| Crystal | Case | Theory | Remark | Result |
|---|---|---|---|---|
| the reaction CCHCH(O)CHCHC* + O* → CCHCHC(O)CHC* + OH* on Ru(10-15) | - | rev-vdW-DF2 | this method missed its lab check; a much lower path may exist | activation barrier from the separately adsorbed reactants 2.20 eV |
| adsorbed SiCl + adsorbed H → adsorbed HCl + adsorbed Si over Rh(211) | - | r2SCAN+rVV10//rev-vdW-DF2 | the same calculation in rev-vdW-DF2 missed its lab check; the energy of spin polarization is rev-vdW-DF2's; may be too high, as its change with spin is borrowed; the path may rise further; only an estimate, as no saddle converged; the slab's lower magnetic state isn't used; a reactant or product has no intact minimum | activation barrier from the separately adsorbed reactants 3.39 eV |
| BH3* + Cl* → BH2* + HCl* on Mo(110) predosed to 8.9 Cl per nm² | surface cell area 1.12 nm² | RPBE//rev-vdW-DF2 | the layer rearranges into a higher form than its reference, and a lower one may exist | activation barrier from the separately adsorbed reactants 0.82 eV; reverse activation barrier from the separately adsorbed products 1.23 eV |
| H2O* + O* → 2 OH* on the Ir(111) surface | - | RPBE//rev-vdW-DF2 | the top lies below the separated reactants or products | activation barrier from the separately adsorbed reactants 0.35 eV |